DFT results

[transition-state theory with Eckart tunneling on ωB97M-V//ωB97X-D3(BJ)] the gas-phase silylation SiCl(CH3)3 + SiH4 → CH3Si(CH3)2SiH3 + HCl (remark: not checked against measurements): decadic logarithm of the fraction of reactive collisions in the infinite-pressure limit at 100 °C = -38.2, decadic logarithm of the fraction of reactive collisions in the infinite-pressure limit at 200 °C = -30.8, decadic logarithm of the fraction of reactive collisions in the infinite-pressure limit at 300 °C = -25.9, decadic logarithm of the fraction of reactive collisions in the infinite-pressure limit at 400 °C = -22.5
[r2SCAN] amorphous oxide with a metal composition of In:Ga:Zn = 1:1:2, O atom (bonded to 2 In and 2 Zn; 3.59 Å from the defect) at an O vacancy (charge 0; the missing O was bonded to 2 In and 2 Zn; nearest metals Zn at 1.7 Å, In at 2.0 Å, In at 2.1 Å, Zn at 2.4 Å and In at 3.2 Å) (remark: not checked against measurements; a learned potential made the glass; with the core hole its sign may differ): initial-state O 1s core-level binding energy shift relative to the O average in the defect-free film = -0.21 eV, initial-state O 1s core-level binding energy shift relative to the same atom in the defect-free structure = -0.03 eV
[B2GP-PLYP-D3(BJ)//ωB97X-D3(BJ)] gas-phase dissociative electron attachment e⁻ + AlMe2Ph → AlMe2⁻ + Ph (remark: not checked against measurements): reaction threshold energy from thermochemistry at 0 K = 3.25 eV
[r2SCAN+rVV10] initially bare RuAl(110), after adsorbing 4.0 O per nm², removal of one surface atom as Ru(g), 1.00 nm² cell (remark: not checked against measurements; an upper bound; r2SCAN+rVV10's magnetism here may be an artefact; this coverage is unstable against its neighbours, or a lower structure was missed): E_removal (easiest site found, any ligands from the surface) = 6.97 eV
[HSE06 on r2SCAN geometries] amorphous ternary oxide containing indium and zinc in a mole ratio of 1 to 1, O atom (bonded to 3 In and 1 Zn at 2.04 to 2.23 Å), defect-free, quenched sample 3 (remark: such values missed their lab check; a learned potential made the glass): NQCC C_Q for ¹⁷O = 2.46 MHz
[r2SCAN] Mo (bcc) sigma-5 (210)[001] symmetric tilt boundary containing B, one solute atom per 0.89 nm² (remark: this method missed its lab check): E_seg,min (from a bulk Mo interstitial site, negative if bound) = -3.21 eV
[r2SCAN + a Boltzmann size-effect model] Cu3Au-type Mg3In, (001) top surface, current in that plane and perpendicular to [100], single crystal with fully diffuse surfaces (remark: not checked against measurements; its bulk resistivity comes from a calculation that missed its lab check): square-wire resistivity at 295 K and 5 nm linewidth = 24.6 μΩ-cm, square-wire resistivity at 295 K and 10 nm linewidth = 15.3 μΩ-cm, square-wire resistivity at 295 K and 20 nm linewidth = 10.6 μΩ-cm
[HISS] monoclinic HfO2 (P2_1/c), copper interstitial, net spin 0 μB at charge +1 and 1 μB at charge 0 (remark: one charge is never the lowest (negative U); this method missed its lab check): transition level ε(+1/0) measured from the VBM = 5.77 eV, transition level ε(+1/0) measured down from the CBM = 0.80 eV
[PBEsol] (001)-oriented TiO2/GeO2 superlattice in the rutile structure, 3 and 3 cation planes in turn, stress-free, space group Amm2, the ideal rutile cell's axes a ≤ b (remark: not checked against measurements; the cell is polar, so this may be a frozen ferroelectric's response; undoped rutile TiO2 comes out much too soft): polarization P from ionic displacements and formal charges = 12.2 μC cm⁻²
[r2SCAN] interstitial C at the (8 -9 1 12)/(3 2 -5 -18) asymmetric grain boundary (64°) of hcp Ru, site ranked 1 of 106 from the most stable by a learned potential, 0.8 solute atoms per nm²: minimum C-Ru distance = 2.04 angstrom, q_Bader(C solute) = -0.80 e, Voronoi cell volume of the C solute = 10.3 Å3
[r2SCAN] corundum (Al2O3), palladium-on-aluminum substitution, charge -3: O Bader charge averaged over 3 atoms located 2.1 Å from the center of the defect = -1.61 e, O Bader charge averaged over 6 atoms located 2.8 Å from the center of the defect = -1.67 e, net atomic charge from Bader analysis for one Al atom 2.8 Å from the center of the defect = 2.50 e, Al Bader charge averaged over 3 atoms located 2.9 Å from the center of the defect = 2.51 e, Al Bader charge averaged over 2 atoms located 3.0 Å from the center of the defect = 2.51 e, net atomic charge from Bader analysis for one Al atom 3.3 Å from the center of the defect = 2.52 e
[HSE06] c-Si, bromine substitutional (remark: a charge may not be stable): most positive thermodynamically stable charge state = 2 e
[r2SCAN+rVV10] 180° domain wall on the (100) plane in tetragonal PbTiO3 (remark: not checked against measurements): domain wall energy = 221.6 mJ/m², domain-wall migration barrier per unit area = 137.0 mJ/m², field for barrierless sideways motion of the domain wall as a whole at T = 0 K = 5.1 MV/cm, difference in polarization between the domains on either side of the wall = 193.3 μC cm⁻², expansion perpendicular to the domain wall = 0 pm, largest Bloch-like polar displacement in the wall = 0.000 Å
[PBEsol] polar o-Hf0.5Zr0.5O2 with 6.25% of the cations replaced by Y and 1.56% of the O sites left vacant as compensation, (111) film at +1% biaxial strain, one quasi-random Hf15Zr15Y2O63 cell, single domain, axis 1 the long one and 3 along the polarization as counted from fluorite (remark: not checked against measurements): piezoelectric stress constant e33 = -1.16 C m⁻², piezoelectric stress constant e31 = -1.50 C m⁻², piezoelectric stress constant e32 = -1.51 C m⁻², piezoelectric stress constant e15 = -0.23 C m⁻², piezoelectric stress constant e24 = 0.71 C m⁻²
[r2SCAN+rVV10] dried a-SiO2 slab with a free OH coverage of 1.4 nm⁻² and strained Si exposed at the surface, surface Si atom (bonded to 4 O, and to O of the adsorbate; 1.5 Å below the adsorbate-free surface's top heavy atom) beside intact adsorbed MeSO3H, coverage 0.69 per nm² (remark: one small patch, and a learned potential made the glass; the surface is metastable, as it has a lower form; at best metastable, as a reacted form is lower): smallest bonded Si–O distance = 1.70 angstrom, max. Si-O bond distance = 1.75 angstrom, substrate–adsorbate bond distance d(Si–O) = 1.81 angstrom
[B2GP-PLYP-D3(BJ)//ωB97X-D3(BJ)] formation of the CO⁺/MoCl2(CO)2⁻ ion pair in electron collisions with free MoCl2(CO)3 molecules (remark: not checked against measurements; a ground state's spin is unsure): reaction threshold energy from thermochemistry at 0 K = 12.08 eV
[r2SCAN] W (Im-3m), Mn substituting for W at the unstable stacking fault for 1/2[1-11] slip on (110) (remark: not checked against measurements): segregation energy at the site closest to the fault plane (negative = bound) = -0.501 eV, Δγ per 1% of sites (dilute random solution estimate) = -23.0 mJ/m²
[ωB97M(2)//PBE0-D3(BJ)] gas-phase reaction TiCp(OMe)3 + H2 → TiH(OMe)3 + CpH (remark: not checked against measurements): heat of reaction at 298 K (ΔH, negative if exothermic) = 144.9 kJ mol⁻¹
[r2SCAN] amorphous In-Ga oxide (In:Ga = 3:1), O atom (bonded to 4 In; 3.80 Å from the defect) at an O vacancy (charge +2; the missing O was bonded to 4 In; nearest metals In at 2.4 Å, In at 2.5 Å, In at 2.6 Å, In at 3.1 Å and In at 3.2 Å) (remark: not checked against measurements; a learned potential made the glass; includes a lasting rearrangement of the glass; without the cell's charged background, about 0.2 eV higher per unit of positive charge; with the core hole its sign may differ): initial-state O 1s core-level binding energy shift relative to the O average in the defect-free film = -0.41 eV, initial-state O 1s core-level binding energy shift relative to the same atom in the defect-free structure = 0.06 eV
[DD-r2SCAN] 3C-SiC, hydrogen interstitial, in its lowest form at each charge (remark: not checked against measurements): transition level ε(+1/-1) measured from the VBM = 1.86 eV, pressure derivative of the (+1/-1) level position above the valence-band maximum = 2 meV/GPa, pressure coefficient of E_C − ε(+1/-1) = -4 meV/GPa
[HSE06] polar o-Hf0.5Zr0.5O2 co-doped on the cation sublattice with La (12.5%) and W (6.25%), stress-free, one quasi-random Hf13Zr13La4W2O64 cell (remark: not checked against measurements): average high-frequency dielectric constant ε_∞ = 4.54
[r2SCAN+rVV10] single-atom Fe on a suspended graphene sheet with a 4O-substituted divacancy rim, where it lands (remark: this method missed its lab check): absolute out-of-plane displacement from the sheet mid-plane = 0.63 angstrom
[r2SCAN] interstitial C at the coincidence interface of Si-terminated NiSi2(111) with Ti-terminated TiN(111), one solute atom per 0.88 nm², matched at 7:12 surface cells, rotated by 10.9°, TiN strained by -2.8% and -2.8% (remark: not checked against measurements; an idealized interface, with no sites tried inside the TiN; the conductor would break within itself first): bulk-to-free-surface segregation energy of an interstitial solute, bulk NiSi2 to NiSi2 fracture surface (negative ⇒ segregation favoured) = -1.34 eV
[ωB97M-V//ωB97X-D3(BJ)] the gas-phase dissociation SiMe2(SiMe3)⁻ → SiMe(SiMe3) + CH3⁻ (remark: not checked against measurements): 0 K dissociation energy = 3.98 eV